[PBEsol on r2SCAN+rVV10 geometries] substrate-free ultrathin HfO₂ film (polar orthorhombic Pmn21 parent phase, (010) orientation, 5 cation layers), hkl relative to a 3.4 Å × 5.1 Å × 3.8 Å cell, unpassivated (remark: not checked against measurements): surface energy per unit area (mean of both faces) = 1.53 J/m2, energy above the bulk monoclinic (P21/c) polymorph = 607.3 meV per cation, bulk energy of the parent phase with respect to monoclinic P21/c bulk = 115.1 meV per cation, magnitude of the vacuum-level offset between the two faces = 0.59 eV
[PBEsol on r2SCAN+rVV10 geometries] substrate-free Hf₀.₅Zr₀.₅O₂ film with a thickness of 5 cation layers, cut parallel to the (010) plane of the polar Pca21 crystal, [001] polar axis, Hf and Zr on alternating atomic planes, pristine surfaces (remark: not checked against measurements): surface energy per unit area (mean of both faces) = 1.92 J/m2, energy above the bulk monoclinic (P21/c) polymorph = 692.5 meV per cation, bulk energy of the parent phase with respect to monoclinic P21/c bulk = 55.2 meV per cation, magnitude of the vacuum-level offset between the two faces = 0.32 eV
[r2SCAN+rVV10] a free-standing (100) film of 6 cation layers cut from polar orthorhombic (Pca21) ZrO2, polar axis c, 2×1 cell, bare (remark: not checked against measurements): surface energy per unit area (mean of both faces) = 1.77 J/m2, energy above the bulk monoclinic (P21/c) polymorph = 507.5 meV per cation, bulk energy of the parent phase with respect to monoclinic P21/c bulk = 34.8 meV per cation, magnitude of the vacuum-level offset between the two faces = 0.00 eV
[LDA on r2SCAN+rVV10 geometries] a free-standing (100) film of 3 cation layers cut from brookite (Pbca) TiO2, indexed on a 9.2 × 5.4 × 5.1 Å cell, bare (remark: not checked against measurements): surface energy per unit area (mean of both faces) = 1.20 J/m2, magnitude of the vacuum-level offset between the two faces = 0.17 eV